When aluminum tantalum oxide glass (Ta/(Al+Ta) = 0.07) is calculated with r²SCAN with HSE06's shift (remark: a learned potential made the glass), the calculated Tauc optical gap is 5.394 eV and the index of refraction at 633 nm is 1.711.

We ran HSE06 hybrid DFT on Hf on Si's site in amorphous SiO2 (mean over sites) (remark: this method missed its lab check; a learned potential made the glass; HSE06 spreads holes too much in silica) and found that its ε_vert(+1→0) − E_VBM is 1.71 eV, its vertical charge transition level below the CBM, charge +1 to 0 is 5.78 eV, its ε_vert(-1→0) − E_VBM is 5.60 eV and its vertical charge transition level below the CBM, charge -1 to 0 is 1.89 eV.